We ran PBE on rhombohedral Al5ScN6 in R3 and found that its lowest optical phonon at the zone centre (negative if imaginary) is 183.2 cm⁻¹, its mean electronic relative permittivity is 5.009, its long-wavelength refractive index (mean over directions) is 2.238 and its birefringence (extraordinary less ordinary index) is 0.062. When ZrBeSi in P63/mmc (-1% biaxial strain in the (11-20) plane) is calculated with LDA, the lowest optical phonon at the zone centre (negative if imaginary) is 192.9 cm⁻¹. We ran PBE on cubic YHF in F-43m and found that its lowest optical phonon at the zone centre (negative if imaginary) is 282.7 cm⁻¹. We ran PET-OMAD-S (machine-learned potential) on monoclinic ordered Sn0.25Ge0.75Se in Cm and found that its lowest optical phonon at the zone centre (negative if imaginary) is 58.21 cm⁻¹. When Ni3O4 in Fd-3m is calculated with PET-OMat-S (machine-learned potential), the lowest optical phonon at the zone centre (negative if imaginary) is 101.0 cm⁻¹. We ran PBE on trigonal Bi2Sn3 in P-3m1 (lattice fixed to that of Pb3Bi2) and found that its lowest optical phonon at the zone centre (negative if imaginary) is 30.39 cm⁻¹. We ran PBEsol on monoclinic InSc4AlN6 in C2/m and found that its lowest optical phonon at the zone centre (negative if imaginary) is 145.3 cm⁻¹. When WC-type MoN in P-6m2 is calculated with PBEsol, the lowest optical phonon at the zone centre (negative if imaginary) is 507.2 cm⁻¹. We ran PET-OMat-S (machine-learned potential) on orthorhombic MoW2Nb in Pmmm and found that its lowest optical phonon at the zone centre (negative if imaginary) is 145.0 cm⁻¹. We ran PET-OMAD-S (machine-learned potential) on cubic perovskite barium zirconium oxide and found that its lowest optical phonon at the zone centre (negative if imaginary) is 89.72 cm⁻¹. When GeSi3 in R3m is calculated with GFN1-xTB (tight binding), the lowest optical phonon at the zone centre (negative if imaginary) is 79.37 cm⁻¹. When AlGaN2 in P3m1 (-3% biaxial strain in the (11-20) plane) is calculated with r2SCAN, the lowest optical phonon at the zone centre (negative if imaginary) is 188.2 cm⁻¹. When BeCo2O3 in Imm2 is calculated with MACE-MPA-0 (machine-learned potential) (remark: not the ground state), the lowest optical phonon at the zone centre (negative if imaginary) is 101.9 cm⁻¹. We ran PET-OMat-S (machine-learned potential) on tetragonal CuCdO2 in P-4m2 and found that its lowest optical phonon at the zone centre (negative if imaginary) is 135.1 cm⁻¹. We ran MACE-MPA-0 (machine-learned potential) on LiHZnP2O7 in P-1 and found that its lowest optical phonon at the zone centre (negative if imaginary) is 87.65 cm⁻¹. We ran SevenNet-0 (machine-learned potential) on chalcopyrite CGSe (under 6 GPa pressure) and found that its lowest optical phonon at the zone centre (negative if imaginary) is 32.63 cm⁻¹.